First-principles data

HSE06 gives a sheet of Ga8Te3SeS4 (remark: doubtful: it includes the strain energy of another functional's geometry) an energy of mixing from Ga2SeS and Ga2TeS as such sheets of 0.371 meV/atom.